Q: What does MS2 give for Zn4Au8FeMn3 (#221) (remark: doubtful: it includes the strain energy of another functional's geometry)?
A: The E_mix (ref. MnAu2Zn and FeAu2Zn, both Fm-3m) is -0.174 meV per atom.

Task: estimate the MS2 result for Zn4Au8Fe3Mn (#221) (remark: doubtful: it includes the strain energy of another functional's geometry).
Answer: E_mix (ref. MnAu2Zn and FeAu2Zn, both Fm-3m) -3.674 meV per atom